| compound | symmetry | theory | E_f [eV per atom] |
|---|---|---|---|
| ordered Si0.5Sn0.5 | P63mc | LDA | 0.16 |
| Sc2CaTiO6 | R3 | SevenNet-l3i5 (machine-learned potential) | -3.29 |
| Cs2SnSe3 | C2/m | PBEsol | -0.92 |
| WAg | Pm-3m | PBE | 1.18 |